Computed values

rev-vdW-DF2 gives Ge2Sc2Te5 in P-3m1, trigonal (ε_[0001] = +1.5%, uniaxial) a mean lateral strain ε_lat of -0.257 %.

PBE gives ScBiAl2O6 in R3, rhombohedral (ε_[0001] = +1.6%, uniaxial) a mean lateral strain ε_lat of -0.231 %.